Simulation summary

Ba2IrO3 [Immm] was studied in DFT-r2SCAN, where its N(EF) equals 0.27 per eV per atom.